At the r2SCAN+rVV10 level, the reaction Si-H* + B(OEt)3 → Si-B(OEt)2* + EtOH (ligand exchange on a hydrogen-ended surface) on H:Si(100)-2×1 with both atoms of every dimer singly terminated (calculated in a cell of 1.18 square nanometers) (remark: its k-points omit Γ, so the gap may be too wide) shows a vacuum-referenced highest occupied level of the unreacted slab of -5.25 eV, an E_LUMO − E_vac of the slab before reaction of -3.56 eV and a post-reaction HOMO level of the slab relative to E_vac (any gaseous by-product removed) of -4.72 eV.

According to r2SCAN+rVV10, the etch step (*O)3SiCl + HCl(g) + H2O(g) → (*O)2SiCl2 + *OH + H2O(g) (HCl breaking the Si-O back bond, with H2O as the proton's relay) on Cl-terminated α-cristobalite SiO2(101) (4.9 Cl nm⁻²) (computational cell spanning 1.63 nm² in the surface plane) has an E_HOMO of the reacted slab (E_vac = 0, any gas product removed) of -8.31 eV, a slab LUMO energy vs. vacuum after reaction, with any gas-phase product removed of -1.69 eV and a shift in the out-of-plane dipole per cell relative to the pre-step surface (positive toward vacuum, after reaction and loss of any volatile product) of 0.07 e Å.